Simulation summary

Crystal & Case & Functional & Remark & O vacancy filling energy relative to ½Cl2 (q = 0 empty, q = +1 filled, EF at the CBM, negative if exothermic) [eV] & O vacancy filling energy relative to ½Cl2 (q = +2 empty, q = +1 filled, EF at the CBM, negative if exothermic) [eV] \\
\hline
Cl_O in a-InGaZnO4 (cooling rate 3 K/ps) & O site originally coordinated by Ga (1.87 Å), Zn (2.06 Å) and In (2.12 Å) & r²SCAN & a learned potential made the glass; not checked against measurements; one site in one model & -2.82 & -2.56 \\